Computed values

Task: estimate the r²SCAN+rVV10 with HSE06 band edges result for a N-on-S substitution in SrSn3S4 in #6 (Wyckoff site 1b, x = 0.82, y = 0.5, z = 0.46, growth conditions minimizing the defect formation energy).
Answer: defect formation energy at the valence band maximum (q = 0) 2.13 eV and defect formation energy at the valence band maximum (q = -1) 2.14 eV

Task: estimate the r²SCAN+rVV10 result for Cs2GeSe3 (20-1) in #12 (terminated by Cs over Se).
Answer: calculated band gap energy at the crystal face 2.03 eV

Q: What does r²SCAN with HSE06 band edges give for a Mg-on-Al substitution in Al3O3N in #166 (Wyckoff position 3a (0, 0, 0)) (remark: further charges may be stable)?
A: The unpaired electron number in the q = 0 state is 1 and the unpaired electron number in the q = -1 state is 0.00.

Task: estimate the r2SCAN result for CrFeCoGe (011) in #44 (terminated by half a layer of Fe over Ge and, on the other side, terminated by half a layer of Fe over Cr).
Answer: γ_avg 2.13 J m⁻² and average of the principal surface stresses (mean of both faces, tension positive) 1.7 N/m

Task: estimate the r²SCAN+rVV10 result for ordered LiSn0.5Ge0.5Cl3 in #146.
Answer: minimum germanium–chlorine bond distance d_min 2.41 Å, minimum lithium–chlorine bond distance d_min 2.41 Å and minimum tin–chlorine bond distance d_min 2.60 Å

Q: What does PBE0 give for a pair made of a Na interstitial and a C-on-Si substitution in low quartz (silica) (remark: C_Si–Na_i can rearrange into a lower defect)?
A: The E_bind ((C_Si–Na_i)^{2+} from C_Si^{+} + Na_i^{+}, > 0 is attractive) is -0.45 eV and the E_bind ((C_Si–Na_i)^{+} from C_Si^{0} + Na_i^{+}, > 0 is attractive) is 0.26 eV.

Q: What does r²SCAN with HSE06 band edges give for a F-on-O substitution in strontium germanate in #2 (crystallographic site 2i, (x, y, z) = (0.04, 0.41, 0.4))?
A: The ZPL position for hole capture by a center of charge -1 is 3.43 eV, the relaxation energy for hole capture in charge state -1 is 1.70 eV, the average phonon energy for hole capture in charge state -1 is 43 meV, the lower bound to the Huang-Rhys S factor for hole capture at a centre in charge state -1 is 39.8, the classical activation barrier to radiationless hole capture at a centre of charge -1 is 0.44 eV and the peak emission energy E_em for hole capture at charge -1 (if radiative) is 1.73 eV.

Task: estimate the r²SCAN with HSE06 band edges result for a N-on-O antisite in K-phase YSiO2N in #15 (frac. coords [0.16, 0.48, 0.7], Wyckoff symbol 8f) (remark: By its imaginary polar vibration the perfect crystal would distort at 0 K, and these numbers are for the undistorted form).
Answer: unpaired electron number in the q = +1 state 2, unpaired electron number in the q = 0 state 1 and unpaired electron number in the q = -1 state 0.00

Task: estimate the HSE06 result for a pair made of an Y-on-Zr substitution and a Hf-on-Zr substitution in m-zirconia.
Answer: E_bind (E_F at midgap, > 0 is attractive) 0.01 eV, E_bind (E_F at the CBM, > 0 is attractive) 0.01 eV and E_bind (neutral defects, > 0 is attractive) 0.01 eV

Task: estimate the r²SCAN+rVV10 result for Bi2Sn2S5 in #164.
Answer: depth of the monolayer conduction band minimum below the vacuum level 5.17 eV, out-of-plane distance between a layer's outermost nuclei 13.34 Å, layer strain upon isolation from the bulk -0.2 %, interlayer distance in the bulk crystal 16.06 Å and shortest interlayer contact 3.61 Å

Task: estimate the r2SCAN result for the (010) surface of Ni5Pt in C2/m (ending in 2 Ni over NiPt).
Answer: surface energy σ 2.31 J m⁻²

Task: estimate the r²SCAN with HSE06 band edges result for interstitial N in GaAl7N8 in Cm.
Answer: emission linewidth at room temperature for hole capture by the -1 charge state 0.70 eV